* Mo adatom on a free-standing 1T-HfSe$_{2}$ monolayer containing a single top-layer Se vacancy, relaxed adsorption geometry, approach from above: r2SCAN+rVV10 Bader charge on the Mo atom -0.04 e, Hirshfeld spin moment of Mo 0.00 μB, total magnetic moment 0 μB, nearest-neighbor Mo–Se distance 2.53 Å, nearest-neighbor Mo–Hf distance 2.68 Å
* Mo(110), with half a layer of O in threefold hollows (2×1), surface Mo atom (bonded to O and 10 Mo, and to O of the adsorbate; 1.1 Å below the adsorbate-free surface's top heavy atom) beside intact adsorbed acetone, coverage 0.89 per nm²: r2SCAN on r2SCAN+rVV10 geometries ground-state Bader charge of Mo 0.55 e, Bader atomic charge q(Mo) in the core-hole final state, hole charge counted 0.12 e
* clean (100) surface of TiN, Mo atom (in ClMoO2; bonded to 2 O and Cl, and to N and Ti of the surface) of the adsorbed product of the step MoO2Cl2 → MoO2Cl* + Cl*, adsorbed at an areal density of 0.86/nm²: r2SCAN on r2SCAN+rVV10 geometries (remark: the product may have lower forms) ground-state Bader charge of Mo 1.67 e, Bader atomic charge q(Mo) in the core-hole final state, hole charge counted 1.32 e, adsorbate's uptake of Bader electrons in response to core ionisation (overstates the charge transfer) 1.15
* amorphous Al$_{2}$O$_{3}$ surface with F at an areal density of 7.2 atoms/nm², Mo atom (in F6Mo; bonded to 6 F, and to O of the surface) of reacted MoF6 (turned into F6MoO (with O from the slab, on Al)), adsorbed at an areal density of 0.90/nm²: r2SCAN on r2SCAN+rVV10 geometries (remark: one small patch, and a learned potential made the glass; the surface is metastable, as it has a lower form; other products may be lower) ground-state Bader charge of Mo 3.00 e
* HfN (space group Fm-3m), molybdenum diffusing interstitially: r2SCAN q$_{Bader}$(Mo) at the transition state -0.01 e, Mo magnetic moment at the saddle point 0.0 μB, transition-state relaxation volume 27.8 Å3, minimum Mo-N distance at the transition state 2.07 Å, minimum Mo-Hf distance at the transition state 2.26 Å
* β-Si3N4(0001) with 6.0 NH2 and 6.0 NH per nm², Mo atom (in F4H2MoN; bonded to 4 F and N, and to N of the surface) of the adsorbed product of the step N-MoF5* + NH3 → N-MoF4(NH2)* + HF (earlier: MoF6 binds at N-H and loses F as HF), coverage 0.67 per nm²: r2SCAN on r2SCAN+rVV10 geometries (remark: the product may have lower forms) ground-state Bader charge of Mo 2.80 e
* 2H-MoS$_{2}$, fluorine on the sulfur site (FS), 2H, expt. lattice, -1 charge state: r2SCAN Mo Bader charge averaged over 2 atoms located 2.2 Å from the center of the defect 1.32 e, S Bader charge averaged over 2 atoms located 2.8 Å from the center of the defect -0.62 e, Q_Mo (Bader, single atom at r = 2.9 Å from the defect centre) 1.17 e, Q_S (Bader, single atom at r = 3.1 Å from the defect centre) -0.69 e, S Bader charge averaged over 2 atoms located 3.2 Å from the center of the defect -0.66 e, S Bader charge averaged over 4 atoms located 3.5 Å from the center of the defect -0.65 e
* Ta (space group Im-3m), vacancy-mediated molybdenum diffusion, replacing tantalum, with a tantalum-site vacancy as its partner: r2SCAN QTAIM charge of Mo in the ground-state configuration -0.77 e, μ(Mo) in the lowest-energy state 0.0 μB, relaxation volume in the lowest-energy state -10.3 Å3, minimum Mo-Ta distance in the ground state 2.79 Å
* an extra Mo atom in amorphous W50Si20N30, relaxed from the largest voids, mean over sites: r2SCAN (remark: a learned potential made the glass) Bader partial charge of molybdenum at rest, not at the saddle point 0.70 e, volume of the Bader basin of Mo at its resting site 13.3 Å3, m_Mo at the local minimum 0.0 μB, minimum interatomic distance to Mo at its resting site 2.05 Å
* amorphous W$_{4}$N with one added Mo atom, atom relaxed after insertion at the largest voids, unweighted mean over sites: r2SCAN (remark: a learned potential made the glass) net Bader charge on Mo at the saddle point of the lowest-barrier jump 0.49 e, atomic volume of Mo from Bader analysis, saddle point of the easiest hop 15.0 Å3, on-site magnetic moment of molybdenum at the saddle point of the lowest-activation-energy hop 0.0 μB, nearest-neighbor distance of Mo at the saddle point of the lowest-barrier hop 2.10 Å
* lone molybdenum adatom on suspended monolayer 1H-WS$_{2}$ with one oxygen dopant replacing an S atom of the upper face, adsorbed state for incidence from below: r2SCAN+rVV10 Bader charge on the Mo atom 0.48 e, Hirshfeld spin moment of Mo 4.82 μB, total magnetic moment 6 μB, nearest-neighbor Mo–S distance 2.64 Å
* W(110) (clean surface), Mo atom (bonded to 6 C) of intact adsorbed Mo(CO)6, adsorbed at an areal density of 0.88/nm²: r2SCAN on r2SCAN+rVV10 geometries (remark: at best metastable, as a reacted form is lower) ground-state Bader charge of Mo 1.33 e, Bader atomic charge q(Mo) in the core-hole final state, hole charge counted 0.96 e, adsorbate's uptake of Bader electrons in response to core ionisation (overstates the charge transfer) 0.97